amorphous InGaZnO4 of low density (5.53 g/cm³), Ga atom (bonded to 5 O; 2.97 Å from the defect) at interstitial H (charge -1; as a hydroxyl; nearest metals Zn at 2.3 Å, Zn at 2.4 Å, Ga at 3.0 Å, In at 3.0 Å and Zn at 3.0 Å); r2SCAN (remark: such values missed their lab check; a learned potential made the glass; metals trap two of the electrons, and in HSE06 such forms are almost never as stable as charge +1; includes a lasting rearrangement of the glass); ⁷¹Ga quadrupolar coupling constant C_Q: -17.6 MHz; EFG tensor asymmetry: 0.55